According to DFT-r2SCAN, BaTb₂MgO₅ (space group Pnma) (remark: 4f levels left out) has a calculated least direct gap of 3.97 eV.
According to DFT-HSE06, LiGaSeS (space group Cc) has a calculated least direct gap of 3.59 eV, a density of 3.60 g/cm³ and an energy above competing phases of 3 meV/atom.
At the r²SCANh level, KNa₂BP₂ (space group C2/m) shows a calculated least direct gap of 2.94 eV and a density of 1.72 g/cm³.
At the DFT-HSE06 level, perovskite lanthanum lutetium oxide shows a calculated least direct gap of 6.37 eV. When LaLuO3 (Pnma) is measured, the optical gap is 5.6 eV (perovskite).
According to DFT-r2SCAN, VH₂BO₅ (space group P1) has a calculated least direct gap of 3.08 eV.
At the DFT-HSE06 level, BaZnAlI₇ (space group P1) shows a calculated least direct gap of 4.00 eV and a calculated band gap with spin-orbit coupling of 3.81 eV.
According to DFT-HSE06, cesium hexafluorovanadate(V) (CsVF₆) (space group R-3m) has a calculated least direct gap of 5.07 eV.
At the DFT-HSE06 level, potassium metathioborate (KBS₂) (space group R-3c) shows a calculated least direct gap of 3.76 eV.
At the DFT-HSE06 level, ordered Mg₀.₅Hg₀.₅O (space group R-3m) shows a calculated least direct gap of 3.65 eV.
At the HSE06+D3 level, LaBi₂Te₂I₅ (space group Pm) shows a calculated least direct gap of 1.81 eV, a density of 6.34 g/cm³ and an energy above competing phases of 40 meV/atom.
According to DFT-HSE06, PbGe₂Se₃ (space group Cmc2₁) has a calculated least direct gap of 1.23 eV.
According to DFT-HSE06, Ca3Sc2Ti3O12 (space group R3) has a calculated least direct gap of 4.48 eV.
At the DFT-HSE06 level, ZnGa₂P₄ (space group C2) shows a calculated least direct gap of 1.34 eV.
At the DFT-HSE06 level, KCdGeF₇ (space group C2) shows a calculated least direct gap of 6.52 eV.
According to DFT-HSE06, CuHgSBr (space group Pmn21) has a calculated least direct gap of 0.36 eV.
According to DFT-r2SCAN, LiF (space group P63/mmc) has a calculated least direct gap of 9.73 eV. Experimentally, LiF (Fm-3m) has a band gap of 14.2 eV.